DFT results

We ran PBEsol on rescaled r2SCAN geometries on an unsupported (100) film with a thickness of 0.66 nm, made of cubic cobalt silicide (CoSi) (P213) (12 atomic layers, both faces Co/Si-terminated and cut 0.87 Å above the next Co/Si layer) (remark: functionals differ widely on its moments) and found that its highest atom-resolved magnetic moment is 0.23 μ_B, its algebraically smallest magnetic moment on any atom (largest moment defined as positive) is 0.00 μ_B and its signed sum of atomic magnetic moments in the 12-atom cell is 1.16 μ_B.
When a free-standing 0.46 nm diameter [110] nanowire of Co (Fm-3m) (4 atoms per repeat) is calculated with r2SCAN on rescaled PBEsol geometries, the highest atom-resolved magnetic moment is 2.00 μ_B, the algebraically smallest magnetic moment on any atom (largest moment defined as positive) is 1.99 μ_B and the signed sum of atomic magnetic moments in the 4-atom cell is 7.98 μ_B.